Simulation summary

Formula & Case & Method & Distance from the H atom to its nearest neighbour, As (charge +1) [Å] & Distance from the H atom to its nearest neighbour, Al (charge -1) [Å] \\
\hline
luzonite-type Ga3AlAs4 & interstitial hydrogen, ordered alloy & r2SCAN & 1.54 & 1.66 \\